Calculated properties

formula; system; method; remark; result
the reaction cyclo[CH2CH2CH2CHCHCH]* → chd* + H* on Mo(110); chd: 1,3-cyclohexadiene; harmonic transition-state theory on RPBE//rev-vdW-DF2; -; "log10 of the forward rate coefficient in s⁻¹ at 200 °C 9.4; log10 of the forward rate coefficient in s⁻¹ at 300 °C 10.1; log10 of the forward rate coefficient in s⁻¹ at 400 °C 10.5; log10 of the reverse reaction rate per site in s⁻¹ at unit coverages and 300 °C 6.5"
reaction Ru(chd)(CO)3* → Ru(CO)3* + chd* on Ru(0001) precovered with 10.1 H per nm²; 1.59 nm² cell, chd: 1,3-cyclohexadiene; harmonic transition-state theory on optB88-vdW//rev-vdW-DF2; "the same calculation in rev-vdW-DF2 missed its lab check on clean surfaces' barriers; the barrier may be too high, as the path starts above the reactants' lowest state; the search may have missed a lower arrangement of the layer; only an estimate, as no saddle converged; may be too fast, as any rise to the separated fragments isn't counted"; "log10 of the forward rate coefficient in s⁻¹ at 200 °C -0.5; log10 of the forward rate coefficient in s⁻¹ at 300 °C 2.0; log10 of the forward rate coefficient in s⁻¹ at 400 °C 3.8; log10 of the reactive sticking coefficient at 300 °C, neglecting site blocking by the layer 0.0"